r2SCAN+rVV10 predicts that Ti(NMe2)4 adsorbed on fluorinated rutile SnO2(110), with 4.7 terminal F and 4.7 bridging F per nm² (adsorbed without dissociation, 0.78/nm²) (remark: the gap nearly closes, so it's sensitive to the cell and method; at best metastable, as a reacted form is lower in r2SCAN+rVV10) has a shortest bond from adsorbate Ti to surface F of 2.10 Å, a largest change in Ti-N bond length on adsorption of 0.122 Å and a largest change in C-N bond length on adsorption of -0.010 Å.